First-principles data

InS (P-6m2), +3% biaxial strain in the (0001) plane, other dimensions held by r2SCAN+rVV10 -> theoretical smallest direct gap 0.706 eV [observed: unstrained InS (β, orthorhombic): smallest direct gap = 2.58 eV]
tetragonal N8Si5Zr (I-4, No. 82), -1.5% biaxial strain in the (001) plane by optB86b-vdW -> theoretical smallest direct gap 3.450 eV